Benchmark for PtF3 (R-3)

Curie-Weiss temperature
- expt.: 18 K (LiSbF6 type)
- calculated, DFT (r2SCAN): 56 K

Net moment
- expt.: 0.2 μB (saturation moment per atom, LiSbF6 type, 4.2 K, magnetization vs 1/H)
- calculated, DFT (r2SCAN): 0.25 μB/atom
- calculated, DFT (PBE): 0 μB/atom

Curie temperature
- expt.: 16 K (LiSbF6 type, magnetization)
- calculated, DFT (r2SCAN): 48 K